TASK predicts that an O vacancy with added 2 F near the interface of SiO2 on the polar faces of 4H-SiC (0.7 Å into the amorphous SiO2 from interface 2, the C face, (000-1), of 4H-SiC against SiO2) (remark: one site in one model; shallow levels aren't counted; its depth differs with its charge) has a thermodynamically stable charge state with EF at the 4H-SiC valence band maximum of 0.00 e and an equilibrium charge state at EF = EC in 4H-SiC of -2 e.